Calculated properties

| compound | case | method | average nearest-neighbor distance ⟨d_NN⟩ [angstrom] | film thickness (nucleus to nucleus) [angstrom] | minimum atomic pair distance r_min [angstrom] |
|---|---|---|---|---|---|
| CrB-type niobium monoboride | (001) face, 9.5 Å thick film | DFT (PBE) | 2.072 | 7.792 | 1.774 |